DFT results

According to PBEsol, a (010)-oriented ordered Ga1.5Al0.5NP surface (space group Cm, no. 8) (7.0 Å film) has a conduction band minimum below the vacuum level of 3.82 eV.

At the SCAN level, the point defect Cd_Mg in Lu2MgS4 (space group I41/amd, no. 141) (1 in 4) (remark: doubtful: it includes the strain energy of another functional's geometry) shows a substitution energy E_sub of 1.80 eV.

According to r²SCAN, rhombohedral ferric fluoride (space group R-3c, no. 167) (remark: not the ground state) has a computed widest gap in the density of states around E_F of 1.433 eV.

According to r²SCAN, a 2D sheet of 3R-niobium(IV) sulfide (space group R3m, no. 160) (4 layers) has a DOS within ~0.2 eV of E_F of 0.833 states/eV per atom.

According to r²SCAN, a (11-20) thin film of PbTh (about 9 Å thick, with Sn for the outermost Pb) has an electron work function of 3.23 eV.

According to PBE, a (11-20)-oriented layered alpha-lithium aluminium oxide surface (5.7 Å film) has a computed VBM–CBM gap of 3.53 eV.

At the PBE level, a (100)-oriented Al4CuRu surface (space group I422, no. 97) (6.0 Å film) shows a DOS within ~0.2 eV of E_F of 0.671 states/eV per atom.

At the HSE06@PBE level, a (11-20)-oriented HgPbS2 surface (space group R3m, no. 160) (8.2 Å film) shows a conduction band minimum below the vacuum level of 3.57 eV.